Simulation summary

| crystal | theory | shortest center-to-ligand Mn-F distance [Å] | longest Mn–F distance from central atom to ligand [Å] | central Mn atomic charge from intrinsic atomic orbitals [e] | q(Mn) of the central atom from Bader analysis [e] |
|---|---|---|---|---|---|
| gaseous MnF3 | PBE0-D3(BJ) | 1.718 | 1.742 | 1.76 | 1.93 |